Simulation summary

With hybrid DFT (HSE06), we obtain for the (100) surface of UNi2P2 [I4/mmm] (7.4 Å film) a N(E) within ~0.2 eV of EF of 0.358 states/eV per atom, a spin polarization near the Fermi level of 3.39 % and a maximum local spin moment of 2.503 μB.
With OFR2, we obtain for the hcp Ca(0001) surface [P6_3/mmc] (12.8 Å thick film) (remark: doubtful) a N(E) within ~0.2 eV of EF of 1.357 states/eV per atom.
Calculations on the LaAuSn(11-20) surface [P6_3mc] (7.1 Å thick film) with DFT-PBEsol yield a N(E) within ~0.2 eV of EF of 0.808 states/eV per atom.
Calculations on a (010) thin film of Ta3Mo2Rh (≈13-Å-thick layer, film plane {110} in the underlying cubic frame) with DFT (r2SCAN) yield a N(E) within ~0.2 eV of EF of 0.763 states/eV per atom.
Calculations on the V3Co7(100) surface [C2/m] (6.2 Å thick film) with PBEsol+SOC (remark: doubtful) yield a N(E) within ~0.2 eV of EF of 0.798 states/eV per atom, a maximum local spin moment of 1.177 μB and a maximum magnitude of the site-projected orbital moment of 0.085 μB.
Calculations on PdNiIn3 [P-3m1] with DFT (LDA) yield a N(E) within ~0.2 eV of EF of 0.326 states/eV per atom.
Calculations on the SrCuMnGe2(100) surface [I-4m2] (6.3 Å thick film) with DFT-PBEsol yield a N(E) within ~0.2 eV of EF of 0.606 states/eV per atom and a maximum local spin moment of 3.317 μB.
With hybrid DFT (HSE06), we obtain for InGa4Al [C2/m] (remark: doubtful) a N(E) within ~0.2 eV of EF of 0.342 states/eV per atom.